{"compound": "Y2Sc2CSb2", "space_group": "I4/mmm", "system": "(100) surface, 11.1 Å film", "method": "DFT-PBEsol", "DOS within ~0.2 eV of E_F [states/eV per atom]": 0.922}